Simulation summary

| Formula | Symmetry | Case | Theory | Remark | Result |
|---|---|---|---|---|---|
| FeGa3Ge2Sc3 | P-62m, #189 | biaxially strained by -2% in the (10-10) plane | DFT (r2SCAN) | - | average volume per atom 16.4 Å3/atom |
| In2N6Sc3Y | Amm2, #38 | biaxially strained by -3.6% in the (001) plane, cell otherwise fixed | DFT (r2SCAN) | doubtful | me* 0.38 m_0 |